| Crystal | Symmetry | Case | Method | Remark | Result | measured |
|---|---|---|---|---|---|---|
| (11-20) Ga2Al3Sb4As surface | R3m | 6.5 Å film | DFT (PBE) | - | electron affinity 4.71 eV | - |
| germania (GeO2) | - | (001)-oriented film, about 9 Å thick, with Se for the outermost O | optB88-vdW | - | calculated band gap 0.00 eV | - |
| Cu | - | (0001) film, about 15 Å thick, with Ag for the outermost Cu | DFT (PBE) | - | work function 4.58 eV | - |
| GaAlN2 | P3m1 | (11-20) surface, 9.5 Å film | PET-OMat-S+D3(BJ) (machine-learned potential) | - | surface energy 2.39 J/m² | - |
| Sr2FeH6 | Fm-3m | neutral Fe monovacancy (V_Fe), 36-atom cell | r2SCAN+rVV10 | - | net spin moment of the cell 2 μB; largest spin moment on one atom 0.773 μB | - |
| LiAg2Cd | Fm-3m | (110) surface, 7.0 Å film | DFT (PBE) | - | mean distance to the nearest neighbour 2.777 Å; distance between the film's outermost nuclei 4.850 Å; shortest distance between two atoms 2.710 Å | - |
| Na3N | P6/mmm | - | DFT (PBEsol) | - | density of states within about 0.4 eV of the Fermi level 0.143 states/eV per atom | - |
| (001) KNaTe surface | Pnma | 9.4 Å film | BLYP | - | surface energy 0.25 J/m² | - |
| carbon (C) | Fd-3m | (110) surface plane, 5.0 Å film, hydrogen-capped | DFT (PBE) | - | calculated smallest direct gap 2.354 eV | bulk C (diamond, Fd-3m): smallest direct gap = 7.3 eV (298 K) |
| ScSbTe3 | - | nanosheet | hybrid DFT (HSE06) | doubtful | ionization potential 4.74 eV | - |
| Mg2CdZnS4 | Pm | - | HSE06@PBE | - | calculated band gap 3.14 eV | - |
| Cd6S5Se | P3m1 | - | hybrid DFT (HSE06) | - | calculated widest gap near the Fermi level 1.773 eV; calculated gap between filled and empty levels 1.773 eV | - |
| (11-20) ZrMoN2 surface | P-6m2 | 5.9 Å film | DFT (PBE) | - | work function 3.74 eV | - |
| Ta2AgAl5 | P4/mmm | Ga substituting for Al (next to 2 Ag, 6 Al and 4 Ta), 1 in 20 | DFT (PBEsol) | - | density of states within about 0.4 eV of the Fermi level 0.516 states/eV per atom | - |
| lanthanum bismuthide (LaBi) | - | (001)-oriented film, about 10 Å thick, with Ga for the outermost La | LDA (VWN) | - | calculated band gap 0.00 eV | - |
| (001) NaLuO2 surface | I4_1/amd | 7.5 Å film | MACE-MPA-0 (machine-learned potential) | - | surface energy 0.92 J/m² | - |
| (100) PtNiSi2 surface | Pmn2_1 | 5.3 Å film | DFT (r2SCAN) | - | work function 4.76 eV | - |
| NiPt3Pd2Au2 | Fmm2 | - | DFT (PBE) | doubtful | energy of mixing from Pt2PdAu and Ni2PdAu in the Pmm2 structure -9.861 meV/atom | - |
| Sc2GaAlN4 | I-4 | neutral Ga on the Al site (Ga_Al), 32-atom cell, from the pure elements | DFT (PBEsol) | - | defect formation energy 1.75 eV | - |
| tetragonal PTO | P4mm | N replacing O (N_O) (next to 2 Ti), 1 in 18 | DFT-LDA | doubtful: the moment doesn't fit the electron count, so bands are partly filled on this k-mesh | net spin moment of the cell 0.699 μB; largest spin moment on one atom 0.420 μB | - |
| MgZnSe2 | P3m1 | - | DFT (PBE) | - | bulk modulus 50 GPa | - |
| Cd2HgZnTe4 | P3m1 | Bi replacing Te (Bi_Te) (next to 3 Hg and 1 Zn), 1 in 16 | DFT (r2SCAN) | - | lattice constant a 4.538 Å; lattice constant c 15.13 Å; mean distance from the doped site to its 4 nearest neighbours 2.785 Å; change in volume per atom 0.215 % | - |
| alpha-Sr3P2O8 | - | F replacing O (F_O) (2-fold site), 12.5% F | HSE06@PBE | - | calculated gap between filled and empty levels 2.278 eV; net spin moment of the cell 1 μB; largest spin moment on one atom 0.263 μB | - |
| Ag8OF3 | P-3m1 | - | DFT (r2SCAN) | - | energy of formation -0.68 eV per atom | - |
| La2B4O8BrCl | P1 | - | MACE-MPA-0 (machine-learned potential) | - | volume 14.3 Å³ per atom | - |
| BiSb3Se2S2Te2 | - | sheet | HSEsol | - | ionization potential 6.21 eV | - |
| Lu2Si2O7 | C2/m | (110) surface, 15.9 Å film | HSE06@PBE | - | ionization potential 8.04 eV | - |
| Cu2WP2Cl2 | - | Nb replacing W (Nb_W) in a sheet, 1 in 4 | PET-OMat-S (machine-learned potential) | - | substitution energy -1.15 eV | - |
| WSnTeSe3 | C2/m | - | DFT-LDA | doubtful: it includes the strain energy of another functional's geometry | energy of mixing from WSnTe4 and WSnSe4 in the Imma structure -7.928 meV/atom | - |
| Sr2HfTiO6 | I4/m | (100) surface, 5.6 Å film | DFT (PBE) | - | ionization potential 5.03 eV | - |
| CrF3 | R-3c | neutral F vacancy, 32-atom cell | DFT (PBE) | - | net spin moment of the cell 25 μB; largest spin moment on one atom 3.474 μB | - |
| In2AlAs2Sb | Imm2 | - | DFT (PBEsol) | - | volume 28.2 Å³ per atom | - |